Calculated properties

[HSE] rhombohedral Ba2LaRuO6 (R-3), +1% [11-20] uniaxial strain (remark: not the ground state): calculated band gap = 2.21 eV
[DFT-LDA] monoclinic SiGe3Cl8 (Pm): calculated band gap = 1.56 eV